DFT results

[r²SCAN] chalcopyrite As2BeSn: magnetic moment per atom = 0.00 Bohr magnetons per atom
[r²SCAN+rVV10] C4CoLiO4 (110) (P-43m): depth of the conduction band minimum below the vacuum level in semilocal DFT = 2.11 eV, ionisation potential from a semi-local functional = 6.54 eV
[DD-r²SCANH with spin-orbit coupling] Mg5TeSe3S (P3m1): lowest direct band-to-band transition energy minus band gap in DD-r2SCANH = 1.01 eV
[r²SCAN] LiCaCd(BF4)F4 (I-4m2), (100) surface: γ_surf = 0.39 J m⁻²
[r²SCAN] AlOsRu6Ti6 (R-3m): magnetic moment per atom = 0.00 Bohr magnetons per atom
[r²SCAN] Li4NiO12Sn4 (Pc): formation energy from the elements = -1.80 eV atom⁻¹
[r²SCAN] CGe2Sc6Se3 (131) (C2/m): r2SCAN energy change on adsorption of NH3 without dissociation = -1.10 eV
[r²SCAN+U] Mg2NiO3 (P63/mmc): volumetric mass density = 4.62 g cm⁻³, formation energy with respect to competing phases = 66 meV/atom